Simulation summary

1. W$_3$VTa$_2$ [P4/mmm, no. 123]: r2SCAN+rVV10 density of states within about 0.4 eV of the Fermi level 0.762 states/eV per atom
2. TlPd$_2$Ni [P4/mmm, no. 123]: r²SCAN density of states within about 0.4 eV of the Fermi level 0.785 states/eV per atom, spin polarisation near the Fermi level -59.53 %, largest spin moment on one atom 0.644 μB
3. WNbS$_3$Se [P2$_1$/m, no. 11]: r2SCAN+rVV10+SOC density of states within about 0.4 eV of the Fermi level 0.408 states/eV per atom
4. SnYLa$_2$ [P4/mmm, no. 123], neutral vacant Y site, 32 atoms per supercell: GGA-PBEsol density of states within about 0.4 eV of the Fermi level 1.216 states/eV per atom
5. Al$_2$PdPt$_2$MnTi$_2$ [P$\bar{4}$m2, no. 115], neutral vacant Al site, 32 atoms per supercell: HISS density of states within about 0.4 eV of the Fermi level 0.321 states/eV per atom
6. tantalum(IV) sulfide [R$\bar{3}$m, no. 166], Pb-on-Ta substitution, sublattice concentration 1/8: HSE06+D3(BJ) density of states within about 0.4 eV of the Fermi level 0.362 states/eV per atom
7. Al$_2$NiPt$_3$ [C2/m, no. 12]: SOGGA density of states within about 0.4 eV of the Fermi level 0.407 states/eV per atom
8. Ag5Al7 [Pm]: DFT-LDA density of states within about 0.4 eV of the Fermi level 0.320 states/eV per atom